Computed values

ωB97M(2)//PBE0-D3(BJ) gives the gas-phase reaction Hf(MeCp)2Me(OMe) + H2O → Hf(MeCp)2(OH)(OMe) + CH4 (remark: not checked against measurements; the barrier from the reactants' complex may be much higher) an enthalpy of activation at 298 K (one step, relative to separated reactants) of 54.0 kJ/mol.
r2SCAN-D4//PBE0-D3(BJ) predicts that the gas-phase reaction InMe2(NHEt) → InMe2(NH2) + C2H4 (remark: not checked against measurements) has a single-step barrier height in enthalpy at 298 K of 246.7 kJ/mol.
PW6B95-D3(BJ)//ωB97X-D3(BJ) gives the reaction of SiH(CH3)3 with CH3OH to form Si(CH3)3(OCH3) and H2 in the gas phase (remark: the same calculation in ωB97M-V missed its lab check on activation energies) an enthalpic barrier at 298 K from infinitely separated reactants along the singlet reaction path of 140.2 kJ/mol.
r2SCAN+rVV10//PBE0-D3(BJ) predicts that the gas-phase reaction Al(CH3CH(CH2)CH3)2Cp → Al(CH3CH(CH2)CH3)(CH3)Cp + CH3CHCH2 (remark: the same calculation in ωB97M-V missed its lab check on main-group barriers; a bond opens before this saddle, over an unknown barrier) has an activation enthalpy of an individual reaction step at 298 K of 157.2 kJ/mol.
ωB97M(2)//PBE0-D3(BJ) gives the gas-phase reaction Mg(OEt)2 + NH3 → Mg(NH2)(OEt) + EtOH (remark: not checked against measurements; the saddle lies below the separated products; the reactants first form a complex; the barrier from the reactants' complex may be much higher) an enthalpy of activation at 298 K (one step, relative to separated reactants) of -34.9 kJ/mol.
r2SCAN-D4//PBE0-D3(BJ) predicts that the gas-phase reaction SiPh(OMe)3 + NH3 → SiPh(NH2)(OMe)2 + MeOH (remark: not checked against measurements; the barrier from the reactants' complex may be much higher) has an enthalpy of activation at 298 K (one step, relative to separated reactants) of 108.7 kJ/mol.
ωB97M-V//PBE0-D3(BJ) predicts that the gas-phase reaction TeMe2 + H2O → TeMe(OH) + CH4 (remark: not checked against measurements; the barrier from the reactants' complex may be much higher) has an enthalpy of activation at 298 K (one step, relative to separated reactants) of 253.2 kJ/mol, a one-step free-energy barrier at T = 298 K and p = 1 bar, measured from the isolated reactants of 297 kJ/mol, a one-step free-energy barrier at T = 500 K and p = 1 bar, measured from the isolated reactants of 326 kJ/mol and a one-step free-energy barrier at T = 700 K and p = 1 bar, measured from the isolated reactants of 354 kJ/mol.
PBE0-D3(BJ)//ωB97X-D3(BJ) gives the gas-phase reaction Si(CH3)3(NHSi(CH3)3) + Si(OH)(OSiH3)3 → Si(CH3)3(OSi(OSiH3)3) + Si(CH3)3(NH2) (second reactant: a molecular model of a lone silanol; surface modeled: silica) (remark: not checked against measurements) an enthalpic barrier at 298 K from infinitely separated reactants along the singlet reaction path of 46.4 kJ/mol.
ωB97M(2)//PBE0-D3(BJ) gives the gas-phase reaction Al(dmap)I2 → Al(CH3N(CH2)CH3)I2 + CH3CHO (dmap: 1-dimethylamino-2-propoxide) (remark: the same calculation in ωB97M-V missed its lab check on main-group barriers; the saddle lies below the separated products) an activation enthalpy of an individual reaction step at 298 K of 266.6 kJ/mol.
PBE0-D3(BJ) gives the gas-phase reaction InCl2(NiPr2) → InHCl2 + iPrN=CMe2 (remark: not checked against measurements) a single-step barrier height in enthalpy at 298 K of 133.8 kJ/mol and an entropy change from reactants to transition state at 298 K and 1 bar, one step of -14 J/(mol K).
PW6B95-D3(BJ)//ωB97X-D3(BJ) predicts that the reaction of Al(CH3)2Cl with CH3OH to form Al(CH3O)(CH3)Cl and CH4 in the gas phase (remark: the same calculation in ωB97M-V missed its lab check on activation energies) has an enthalpic barrier at 298 K from infinitely separated reactants along the singlet reaction path of -21.8 kJ/mol.
ωB97M(2)//PBE0-D3(BJ) gives the gas-phase reaction SnH3F → SnH2 + HF (remark: not checked against measurements) a single-step barrier height in enthalpy at 298 K of 217.3 kJ/mol.